First-principles data

- SnGe₇C₄ (No. 5): PET-MAD-S 1.6 (machine-learned potential) formation energy per atom 0.55 eV atom⁻¹
- PbGe₂Si₅ (No. 156): vdW-DF-cx formation energy per atom 0.19 eV atom⁻¹
- tellurium disulfide (TeS₂) (No. 164): RPA@r2SCAN formation energy per atom 0.05 eV atom⁻¹
- Zr₃Mo (No. 71): RPA@r2SCAN formation energy per atom 0.02 eV atom⁻¹
- Ta₃NbPt (No. 8): PBEsol formation energy per atom -0.21 eV atom⁻¹
- ZrAuIn (No. 216): LDA formation energy per atom -0.52 eV atom⁻¹
- CoAu₃ (No. 166): r2SCAN formation energy per atom 0.14 eV atom⁻¹
- Ir₆Cd₃Al₂Ga (No. 65): PET-OMat-S (machine-learned potential) formation energy per atom -0.30 eV atom⁻¹
- Mo2CoPt5 (Amm2): r2SCAN formation energy per atom -0.20 eV atom⁻¹
- W2C (I4/mcm): r2SCAN formation energy per atom 0.38 eV atom⁻¹; vs experimental value: W2C (phase not stated): formation enthalpy -26 kJ/mol, or -0.0898 eV/atom (298 K)
- MgCu₂O₄ (No. 53): r2SCAN formation energy per atom -1.23 eV atom⁻¹
- Mg2CdHgSe4 (I-4): PBEsol formation energy per atom -0.79 eV atom⁻¹
- Cd₂LaZn₃ (No. 191): MS2 (remark: doubtful: it includes the strain energy of another functional's geometry) formation energy per atom -0.23 eV atom⁻¹
- MgBeSn₂P₄ (No. 82): PET-OMAD-S (machine-learned potential) formation energy per atom -0.24 eV atom⁻¹
- MgCd₄Se₅ (No. 160): PBEsol formation energy per atom -0.70 eV atom⁻¹
- RuCuZn (No. 129): HSE06 formation energy per atom -0.09 eV atom⁻¹
- Al5As3Sb2 (Imm2): r2SCAN formation energy per atom -0.46 eV atom⁻¹
- Nb₄RuAlC₂ (No. 187): PBEsol formation energy per atom -0.49 eV atom⁻¹
- BaSiN2 (I-42d): HSE06 formation energy per atom -1.11 eV atom⁻¹
- CsRb₂Au₃Bi₂ (No. 166): SCAN formation energy per atom -0.49 eV atom⁻¹
- Ca₃Zn₅S₇Se (No. 156): PET-MAD-S 1.6 (machine-learned potential) formation energy per atom -1.34 eV atom⁻¹
- LaY₂In₃ (No. 123): HSE06 formation energy per atom -0.62 eV atom⁻¹
- MgRhPdZn (No. 216): PBEsol formation energy per atom -0.55 eV atom⁻¹
- TiNbC₂ (No. 187): r2SCAN (remark: doubtful: it includes the strain energy of another functional's geometry) formation energy per atom -0.72 eV atom⁻¹
- Mg₂Cd₂HgSeTe₄ (No. 8): r2SCAN+D3(BJ) (remark: doubtful: it includes the strain energy of another functional's geometry) formation energy per atom -0.68 eV atom⁻¹
- Ga₄NP₂Sb (No. 156): TM (remark: doubtful: it includes the strain energy of another functional's geometry) formation energy per atom -0.07 eV atom⁻¹
- cubic double perovskite Ba₂ScTaO₆: PBEsol formation energy per atom -3.33 eV atom⁻¹
- Mg₂Cd₃S₂Te₃ (No. 44): mBEEF formation energy per atom -0.84 eV atom⁻¹
- Ca2Rh3Zn (R-3m): MS-B86bl formation energy per atom -0.38 eV atom⁻¹
- MgTiAuAg (No. 216): r2SCAN formation energy per atom -0.29 eV atom⁻¹
- ScNi₂Al (No. 123): mBEEF formation energy per atom -0.61 eV atom⁻¹
- SrGaAlS4 (P4/nbm): HSE06 formation energy per atom -1.44 eV atom⁻¹